Computed values

When CaGaIn5 (P4/mmm) is calculated with vdW-DF (remark: doubtful: it includes the strain energy of another functional's geometry), the formation energy per atom is -0.1 eV atom⁻¹. We ran r²SCAN+D3(BJ) on Cd2GeSiN4 (I-4) and found that its formation energy per atom is -0.5 eV atom⁻¹.